Calculated properties

Formula & Symmetry & Case & Functional & Remark & Result \\
\hline
BaTiAs$_2$O$_8$ & No. 147 & - & TM & - & calculated widest gap near the Fermi level 3.066 eV; calculated gap between filled and empty levels 3.066 eV \\
Pt$_9$ZnIn$_2$ & No. 123 & Cd replacing In, on 1 of 4 sublattice sites & DFT (PBEsol) & - & density of states within about 0.4 eV of the Fermi level 0.747 states/eV per atom \\
CrFe₂Ir₁₂Ta & Pmm2, No. 25 & - & PET-OMat-S (machine-learned potential) & not the ground state & energy of formation -0.2 eV/atom \\
Sr$_3$Pt$_4$Ge$_2$ & No. 12 & - & r²SCAN+D3(BJ) & - & energy of formation -0.9 eV/atom \\
Ga5Al2As7 & Imm2 & Si substituting for Ga (site 3 of 3), 1 in 10 & hybrid DFT (HSE06) & doubtful: it includes the strain energy of another functional's geometry & substitution energy 1.9 eV \\
Nb$_5$S$_2$ & No. 139 & (110) facet, 4.7 Å thick film & r²SCAN+rVV10 & - & surface energy 1.8 J/m2 \\
SrCaCu2As2 & P-3m1 & Te substituting for As, 1 in 8 & DFT (r2SCAN) & - & lattice constant a 4.210 Å; lattice constant c 8.424 Å; mean distance from the doped site to its 3 nearest neighbours 2.588 Å; change in volume per atom 2.515 % \\
In2GaP2Sb & I-4m2 & - & HISS & - & calculated band gap 1.1 eV \\
Cr$_2$PdTe$_6$ & No. 162 & - & DFT (r2SCAN) & doubtful: it includes the strain energy of another functional's geometry & energy of formation -0.3 eV/atom \\
Mg2Y3CrS8 & R-3m & - & DFT (r2SCAN) & - & largest spin moment on one atom 2.970 μB \\
BiInSb$_2$Se$_6$ & No. 8 & - & HSE06+D3 & - & calculated smallest direct gap 1.241 eV \\
NbNi$_8$ & No. 139 & - & BEEF-vdW & - & density of states within about 0.2 eV of the Fermi level 1.229 states/eV per atom; spin polarisation near the Fermi level -26.56 %; largest spin moment on one atom 0.158 μB \\
CdGePAs & No. 9 & (010) facet, 16.5 Å thick film & HSEsol & - & calculated smallest direct gap 1.532 eV \\
Fr$_3$Cu$_3$As$_2$ & No. 166 & C replacing As, on 1 of 8 sublattice sites & DFT (r2SCAN) & - & lattice constant a 6.480 Å; lattice constant c 20.78 Å; mean distance from the doped site to its 3 nearest neighbours 1.858 Å; change in volume per atom -2.084 % \\
K2CuNbSe4 & Fddd & (010) surface, 13.4 Å film & HISS & doubtful: it includes the strain energy of another functional's geometry & surface energy 0.2 J/m2 \\
LiSrZnF6 & P312 & (11-20) surface, 5.1 Å film & DFT (LDA) & - & calculated band gap 0.0 eV \\